DFT results

Crystal	Symmetry	Case	Functional	Remark	Result
Pb4SnSe2Te3	R3m	-4.5% biaxial strain in the (0001) plane	r2SCAN	without LO-TO splitting	maximum zone-center phonon frequency (no LO-TO splitting) 150 1/cm
AgSrO2	C2/m	-	r2SCAN+D3(BJ)	-	lowest zone-center optical phonon frequency (negative if imaginary) 59.05 1/cm
CdZn3Be2SeS3Te2	P1	-	PBEsol	-	calculated E_gap 1.41 eV
CdSrBaCl6	Imm2	-	r2SCAN+SOC	-	calculated Eg^dir 3.532 eV